| Crystal | Space group | Method | Remark | Surface energy σ [J m-2] |
|---|---|---|---|---|
| (21-31) Al3NiY10 surface | P63/mmc, no. 194 | r2SCAN | perhaps lowered by a distortion | 1.17 |
| (001) CuPd2Ti2 surface | Cmcm, no. 63 | r2SCAN | - | 1.66 |
| (21-31) AlLu3O6 surface | R-3, no. 148 | r2SCAN | - | 1.45 |
| (111) CsCl-type IrSc surface | - | r2SCAN | - | 2.32 |